compound	space group	theory	bulk modulus [GPa]
MgCrBO4	Pnma	r2SCAN+U	175
RhPdP	No. 62	r²SCAN	189
Hf<sub>2</sub>Ti<sub>2</sub>Al<sub>3</sub>	No. 191	r²SCAN	123
Pt<sub>3</sub>Sn<sub>2</sub>Sb	No. 63	r²SCAN	143
ZrRuRhZn	Pmmm	r²SCAN	192
Ca2Pt4SnGe3	P-4m2	r²SCAN	114
RbLiSeO4	P63	r²SCAN	34
alpha-LiGaO<sub>2</sub>	No. 166	r²SCAN	141